Simulation summary

rev-vdW-DF2 gives atomic I adsorbed on Si-terminated C54-TiSi2(111) precovered with 10.3 CH3 per nm² (1.36 nm² surface supercell) (remark: the surface itself rearranges; the layer rearranges into a higher form than its reference, and a lower one may exist; the layer has a lower arrangement that the search missed; may include a further rebuilding of the surface) a minimum bond length from adsorbed-species iodine to surface silicon of 2.77 angstrom.